Simulation summary

We ran PET-OMat-S (machine-learned potential) on Ge6SSe4Te (P3m1) and found that its elastic constant C44 is 26.12 GPa, its Poisson's ratio (Hill average) is 0.258, its longitudinal speed of sound in a polycrystal is 3.373 km/s, its transverse speed of sound in a polycrystal is 1.925 km/s and its elastic Debye temperature is 220.2 K.